Simulation summary

Cu$_{3}$Sn [#139]; DFT-PBEsol; density of states within about 0.2 eV of the Fermi energy: 0.239 states/eV per atom; average electron speed at the Fermi level: 9.840 10⁵ m/s
(100) Ta$_{4}$Nb$_{4}$Mo surface [#139], 9.8 Å film; DFT-PBEsol; density of states within about 0.2 eV of the Fermi energy: 1.014 states/eV per atom
(001) LaIr$_{4}$B$_{4}$ surface [#86], 5.9 Å film; r2SCAN+SOC; density of states within about 0.2 eV of the Fermi energy: 0.420 states/eV per atom
(110) WFePt$_{2}$ surface [#123], 7.7 Å film; HSEsol; density of states within about 0.2 eV of the Fermi energy: 0.474 states/eV per atom; spin polarization ratio near the Fermi energy: -33.05 %; largest local magnetic moment (spin contribution): 3.557 μ_B
(10-10) HfCuZn surface [#189], 17.5 Å film; vdW-DF3-opt2; density of states within about 0.2 eV of the Fermi energy: 0.777 states/eV per atom
YSc$_{2}$S$_{3}$ [#164]; HSE12s; density of states within about 0.2 eV of the Fermi energy: 0.433 states/eV per atom
(110) Mg$_{2}$Au$_{3}$Bi surface [#123], 7.1 Å film; DFT-r2SCAN (remark: doubtful); density of states within about 0.2 eV of the Fermi energy: 0.369 states/eV per atom
TaSnSSe3 [Pm]; r2SCAN+D3(BJ); density of states within about 0.2 eV of the Fermi energy: 0.395 states/eV per atom
HfTaC2 [P4/nmm], (110) surface, 11.3 Å film; DFT (LDA) (remark: doubtful); density of states within about 0.2 eV of the Fermi energy: 0.282 states/eV per atom
Rh$_{3}$NiAl$_{6}$ [#156]; DFT-PBEsol; density of states within about 0.2 eV of the Fermi energy: 0.503 states/eV per atom; G$_{Hill}$: 66.98 GPa; Young's modulus (Voigt–Reuss–Hill average): 175.5 GPa; C$_{11}$: 236.1 GPa; C$_{12}$: 110.5 GPa; C$_{13}$: 103.4 GPa
(100) SrNi$_{5}$P$_{2}$ surface [#71], 9.1 Å film; DFT-r2SCAN; density of states within about 0.2 eV of the Fermi energy: 0.654 states/eV per atom
Zr2Ti3N5 [Immm]; DFT-HSE06; density of states within about 0.2 eV of the Fermi energy: 0.333 states/eV per atom
(100) YScAs surface [#129], 4.1 Å film; DFT-PBEsol; density of states within about 0.2 eV of the Fermi energy: 1.613 states/eV per atom
(001) BaCuGa$_{2}$ surface [#63], 10.6 Å film; DFT-HSE06 (remark: doubtful); density of states within about 0.2 eV of the Fermi energy: 0.418 states/eV per atom
(100) TaNbC$_{2}$ surface [#129], 9.4 Å film; r2SCAN+SOC; density of states within about 0.2 eV of the Fermi energy: 0.350 states/eV per atom
Hf$_{3}$Ta$_{2}$S$_{2}$Se$_{8}$ [#8], 2D slab, 2 layers; r2SCAN+rVV10; density of states within about 0.2 eV of the Fermi energy: 0.318 states/eV per atom